At the r²SCAN+rVV10 level, a lone oxygen adatom on the graphene surface shows a d_min(adatom–C) at the lowest-energy adsorption site of 1.45 Å, a height above the topmost atom of the clean surface at the most stable adsorption site of 1.65 Å, a Bader charge in the ground-state adsorption site of -0.87 e and an absolute value of the Hirshfeld-projected spin moment on the adatom, most stable site of 0.00 μB.